compound; space group; system; functional; remark; result
CsRbAgAuCl6; F-43m; -; DFT (PBEsol); -; density of electronic states g(E) within roughly 0.2 eV on either side of the Fermi level 0.215 states/eV per atom
WPt; P4/mmm; -4.5% axial strain in the [110] direction; DFT (r2SCAN); -; "density of electronic states g(E) within roughly 0.2 eV on either side of the Fermi level 0.637 states/eV per atom; average Fermi velocity 4.970 10⁵ m/s; E_strain 19.41 meV per atom; stress along the uniaxial loading direction (positive for tension) -8.202 GPa"
Sn5C3; P-43m; -; DFT (PBEsol); doubtful; density of electronic states g(E) within roughly 0.2 eV on either side of the Fermi level 0.201 states/eV per atom
body-centered cubic Pb; -; -; DFT (PBEsol); -; "density of electronic states g(E) within roughly 0.2 eV on either side of the Fermi level 0.575 states/eV per atom; average Fermi velocity 13.41 10⁵ m/s"
CsCl-type MgRh; -; -; DFT (r2SCAN); doubtful; density of electronic states g(E) within roughly 0.2 eV on either side of the Fermi level 0.485 states/eV per atom
BiRuO3; R3c; -; DFT (PBEsol); -; "density of electronic states g(E) within roughly 0.2 eV on either side of the Fermi level 0.617 states/eV per atom; Hill shear modulus 62.02 GPa; Hill-averaged Young's modulus 167.6 GPa; elastic stiffness coefficient c11 295.1 GPa; elastic stiffness coefficient c12 208.3 GPa; elastic stiffness coefficient c13 122.8 GPa"
HfIn; Pm-3m; -; DFT (PBE); -; "density of electronic states g(E) within roughly 0.2 eV on either side of the Fermi level 1.295 states/eV per atom; average Fermi velocity 3.759 10⁵ m/s"
Nb; Im-3m; at 6 GPa; SCAN; -; "density of electronic states g(E) within roughly 0.2 eV on either side of the Fermi level 1.414 states/eV per atom; average Fermi velocity 5.991 10⁵ m/s"
ZrNbC2; R-3m; -; DFT (LDA); -; density of electronic states g(E) within roughly 0.2 eV on either side of the Fermi level 0.302 states/eV per atom
BiRuAl2O6; R3; -; DFT (PBE); -; "density of electronic states g(E) within roughly 0.2 eV on either side of the Fermi level 0.420 states/eV per atom; spin polarization near the Fermi level -96.36 %; maximum local spin moment 0.834 μ_B"
K2HgSnBr6; P4/mmm; same cell size and shape as K2HgSnCl6; DFT (PBE); -; density of electronic states g(E) within roughly 0.2 eV on either side of the Fermi level 0.090 states/eV per atom
TaSe2; -; freestanding sheet, same cell size and shape as TaS2; DFT (PBEsol); -; density of electronic states g(E) within roughly 0.2 eV on either side of the Fermi level 0.895 states/eV per atom
shandite-type Ni3Sn2S2; -; at 20 gigapascals; rev-vdW-DF2; -; density of electronic states g(E) within roughly 0.2 eV on either side of the Fermi level 0.464 states/eV per atom
IrCu2Al3; Fmm2; at 6 gigapascals; r2SCAN+rVV10; -; density of electronic states g(E) within roughly 0.2 eV on either side of the Fermi level 0.291 states/eV per atom
WReSe4; P-6m2; -; LDA (VWN); -; density of electronic states g(E) within roughly 0.2 eV on either side of the Fermi level 0.557 states/eV per atom
CrWN2; Pmm2; -; DFT (PBE); doubtful; "density of electronic states g(E) within roughly 0.2 eV on either side of the Fermi level 0.647 states/eV per atom; average Fermi velocity 3.245 10⁵ m/s"
simple cubic Sb; -; at 2 gigapascals; DFT (PBEsol); -; "density of electronic states g(E) within roughly 0.2 eV on either side of the Fermi level 0.463 states/eV per atom; average Fermi velocity 16.38 10⁵ m/s"
LuAuAl; F-43m; -; DFT (PBE); -; "density of electronic states g(E) within roughly 0.2 eV on either side of the Fermi level 1.179 states/eV per atom; average Fermi velocity 2.532 10⁵ m/s"
CaCu5-type YCu5; -; -1% isotropic strain within the (0001) plane; revTPSS; doubtful: the average over energy may be far from the value at the Fermi level itself, and can even change the other way; density of electronic states g(E) within roughly 0.2 eV on either side of the Fermi level 0.544 states/eV per atom
TaNbP2; P-3m1; -; DFT (LDA); -; density of electronic states g(E) within roughly 0.2 eV on either side of the Fermi level 0.505 states/eV per atom
ordered Hf0.25Zr0.25Ti0.5N; Pmmm; -; DFT (PBEsol); -; density of electronic states g(E) within roughly 0.2 eV on either side of the Fermi level 0.390 states/eV per atom
NbMo3C2N2; P3m1; +1.6% uniaxial strain along [11-20], other dimensions held; DFT (LDA); -; density of electronic states g(E) within roughly 0.2 eV on either side of the Fermi level 0.340 states/eV per atom
Pt3Pd3GeSi2; Amm2; -; DFT (PBEsol); -; density of electronic states g(E) within roughly 0.2 eV on either side of the Fermi level 0.198 states/eV per atom
fluorite-type NiSi2; -; -1% axial strain in the [110] direction; DFT (PBEsol); -; "density of electronic states g(E) within roughly 0.2 eV on either side of the Fermi level 0.297 states/eV per atom; average Fermi velocity 6.569 10⁵ m/s; E_strain 0.527 meV per atom; stress along the uniaxial loading direction (positive for tension) -1.467 GPa"